First-principles data

compound, case, functional, remark, shortest C-Hf bond length between adsorbate and surface [Å], shortest H-Hf bond length between adsorbate and surface [Å], shortest Ta-O bond length between adsorbate and surface [Å], shortest N-Hf bond length between adsorbate and surface [Å], largest adsorption-induced change in Ta-N bond length [Å], largest adsorption-induced change in C-N bond length [Å]
Ta(NMe2)5 adsorbed on bare monoclinic HfO2(001), molecularly adsorbed at 0.95 per nm², r²SCAN+rVV10, "partly dissociated, with a bond stretched by over 18%; the clean slab may have lower forms; at best metastable, as a reacted form is lower in r2SCAN+rVV10", 2.66, 2.29, 2.18, 2.17, 0.491, 0.029